DFT results

- Cl1 Ho5 O7 (space group R-3m, #166): r²SCAN, of the electrons alone, at long wavelengths Δn 0.069, refractive index n 1.977
- Sb1 Y1 Zr1 (space group I4/mmm, #139): PBEsol, at 300 K with vibrations V(300 K) from PBEsol including phonons 24.56 Å^3/atom
- Pb1 S3 Zr1 (space group Pnma, #62): r²SCAN+rVV10 static dielectric constant κ 27.3
- Li10Hf2MoN8 (space group P21/m): DFT (r2SCAN) splitting between the top two valence bands at the VBM 0.04 eV, minimum energy separation to the next conduction band for states near the CBM 0.00 eV, smallest energy separation to the next band among states near the valence band maximum 0.00 eV, magnitude of the exchange splitting of the conduction band edge 0.00 eV, splitting between the spin-up and spin-down valence band maxima 0.00 eV